the gas-phase reaction Mo(NEtMe)6 + H2O → Mo(NEtMe)5(OH) + HNEtMe
functional: ωB97M-V//PBE0-D3(BJ)
remark: not checked against measurements; the barrier from the reactants' complex may be much higher
one-step barrier height in enthalpy at 298 K with respect to the free reactants: 188.6 kJ mol⁻¹
one-step Gibbs free energy barrier at 298 K and 1 bar relative to the separated reactants: 245 kJ mol⁻¹
one-step Gibbs free energy barrier at 500 K and 1 bar relative to the separated reactants: 282 kJ mol⁻¹
one-step Gibbs free energy barrier at 700 K and 1 bar relative to the separated reactants: 319 kJ mol⁻¹

the gas-phase silylation AlH(CH3)2 + Si2H6 → AlH(SiH3)(CH3) + SiH3CH3
functional: ωB97M-V//ωB97X-D3(BJ)
remark: not checked against measurements
enthalpy of activation at 298 K (singlet pathway, from separated reactants): 129.1 kJ mol⁻¹